DFT results

| compound | functional | remark | energy of the segregated solute minus that at its most stable site in bulk Mo [eV] |
|---|---|---|---|
| S diffusion along the Σ5 (310)[001] symmetric tilt grain boundary in bcc Mo | DFT (PBEsol) | the same calculation in r2SCAN missed its lab check | -2.04 |